First-principles data

Compound, Symmetry, System, Method, Remark, Result
Nb3Mo5CN7, Pm, "neutral Nb-on-Mo antisite (site 2 of 5), 32-atom cell", r2SCAN, -, N(E) within ~0.4 eV of E_F 0.281 states/eV per atom
Hf2RuAl3, P63/mmc, -, PBEsol, -, N(E) within ~0.4 eV of E_F 0.759 states/eV per atom; Hill-averaged shear modulus G_H 93.40 GPa; isotropic Young's modulus in the Voigt–Reuss–Hill (VRH) scheme 233.1 GPa; c11 258.7 GPa; c12 98.27 GPa; c13 96.30 GPa
Au2PdSn, I-4m2, "Ag substituting for Pd, 1 in 8", HSE06, doubtful, N(E) within ~0.4 eV of E_F 0.355 states/eV per atom
Sr2CaAl9, R-3m, "neutral Al vacancy (site 1 of 3), 48-atom cell", MS-B86bl, -, N(E) within ~0.4 eV of E_F 0.381 states/eV per atom
ZrFe6Ge4, "R-3m, No. 166", -, LDA, not the ground state, N(E) within ~0.4 eV of E_F 0.825 states/eV per atom; spin polarization P close to the Fermi level -23.84 %; maximum local spin moment 2.483 μ_B
CuNb2C, "P63/mmc, No. 194", "point defect V_Cu⁰, 32-atom supercell", OFR2, -, N(E) within ~0.4 eV of E_F 0.658 states/eV per atom
inverse perovskite InSc3N, -, -, HSE06, -, N(E) within ~0.4 eV of E_F 0.383 states/eV per atom
VTiZr3Ge3, "P-31m, No. 162", "point defect As_Ge, 1 of 12 replaced", r2SCAN+SOC, -, N(E) within ~0.4 eV of E_F 0.551 states/eV per atom
Y6C2PS3, "C2/m, No. 12", "point defect B_C, 1 of 6 replaced", TASK, -, N(E) within ~0.4 eV of E_F 0.128 states/eV per atom
AlAu3Pd4, "I4/mmm, No. 139", -, HSE06, -, N(E) within ~0.4 eV of E_F 0.183 states/eV per atom
MnSe, "R-3m, No. 166", -, WC, not the ground state, N(E) within ~0.4 eV of E_F 0.667 states/eV per atom; spin polarization P close to the Fermi level -3.99 %; maximum local spin moment 4.139 μ_B
In4Co2La3, "P3, No. 143", "point defect In_Co⁰ (9-fold site), 27-atom supercell", HSE06, -, N(E) within ~0.4 eV of E_F 0.530 states/eV per atom
In2AgMnSe4, "I-42m, No. 121", -, AM05, -, N(E) within ~0.4 eV of E_F 0.315 states/eV per atom; spin polarization P close to the Fermi level -54.04 %; maximum local spin moment 3.899 μ_B
Cu3Au-type Ir3Nb, -, "point defect Ta_Ir, 1 of 24 replaced", BEEF-vdW, -, N(E) within ~0.4 eV of E_F 0.486 states/eV per atom
C11b PdTi2, -, "point defect Al_Pd, 1 of 9 replaced", HSE06, -, N(E) within ~0.4 eV of E_F 0.500 states/eV per atom
CuPd2Mg5, "Pbam, No. 55", -, HSE06, -, N(E) within ~0.4 eV of E_F 0.283 states/eV per atom
Al6WNb, "C2/m, No. 12", "point defect V_Al⁰ (next to 8 Al, 3 Nb and 1 W), 24-atom supercell", r2SCAN, -, N(E) within ~0.4 eV of E_F 0.205 states/eV per atom
GaPd14Mn, "P4/mmm, No. 123", -, HISS, -, N(E) within ~0.4 eV of E_F 0.346 states/eV per atom; spin polarization P close to the Fermi level -38.57 %; maximum local spin moment 4.502 μ_B
Pd3Te3Se, "Cm, No. 8", -, rev-vdW-DF2, -, N(E) within ~0.4 eV of E_F 0.520 states/eV per atom
Ti2ZrScP2, "I4mm, No. 107", "point defect V_P⁰ (next to 4 Sc, 4 Ti and 1 Zr), 30-atom supercell", r2SCAN+D3(BJ), -, N(E) within ~0.4 eV of E_F 0.707 states/eV per atom
Ag3SeF2, "Immm, No. 71", "point defect He_i⁰, 30-atom supercell", HISS, -, N(E) within ~0.4 eV of E_F 0.155 states/eV per atom
Al6PdGe2, "P31m, No. 157", "point defect V_Ge⁰, 27-atom supercell", PBEsol, -, N(E) within ~0.4 eV of E_F 0.294 states/eV per atom
Pt3Ge2, Cmcm, -, r2SCAN+SOC, -, N(E) within ~0.4 eV of E_F 0.376 states/eV per atom
Bi2In4Li2SeS3, "C2, No. 5", -, HSE06, doubtful, N(E) within ~0.4 eV of E_F 0.075 states/eV per atom
C40 TiSi2, "P6222, No. 180", -, AM05, -, N(E) within ~0.4 eV of E_F 0.431 states/eV per atom
GaAgMgBa, "R3m, No. 160", -, r2SCAN, -, N(E) within ~0.4 eV of E_F 0.571 states/eV per atom
La2PtZn3Ga4, P-4m2, "neutral Ga vacancy (site 2 of 3), 40-atom cell", r2SCAN, -, N(E) within ~0.4 eV of E_F 0.459 states/eV per atom
Ca2N, R-3m, -, PBEsol, -, N(E) within ~0.4 eV of E_F 0.308 states/eV per atom
Y3NiIn3Si2, P31m, -, OFR2, -, N(E) within ~0.4 eV of E_F 0.482 states/eV per atom
InZn2Mg5, "Fmmm, No. 69", "point defect Au_In, 1 of 4 replaced", r2SCAN+SOC, -, N(E) within ~0.4 eV of E_F 0.334 states/eV per atom
majindeite (Mo3Mg2O8), -, -, r2SCAN, doubtful: a label or description may not fit the structure that was computed, N(E) within ~0.4 eV of E_F 0.038 states/eV per atom
InBi, P4/nmm, -, mBEEF, doubtful: it relaxed to a cell whose proportions differ from the given one's by over 8%, N(E) within ~0.4 eV of E_F 0.289 states/eV per atom